Simulation summary

Q: What does r2SCAN give for V_In with added H near the a-HfO2/a-In2O3 interface (3.0 Å into the amorphous In2O3 from interface 1) (remark: one site in one model; a metastable level in HSE06; the glass itself may hold the carrier; includes a wider rearrangement of the stack; the same calculation in HSE06 missed its lab check)?
A: The thermodynamic transition level ε(0/-1) relative to the valence band maximum of amorphous In2O3 is 0.18 eV.